With WC, we obtain for ordered NbSnS1.5Se2.5 [P3m1, #156] (remark: doubtful) an electronic DOS in a window of about ±0.4 eV centered on the Fermi energy of 0.526 states/eV per atom.